Computed values

| Formula | Symmetry | Functional | Atomic volume [Å³/atom] |
|---|---|---|---|
| Ba₂Sn₂Te | R3̄m | r2SCAN meta-GGA | 38.9 |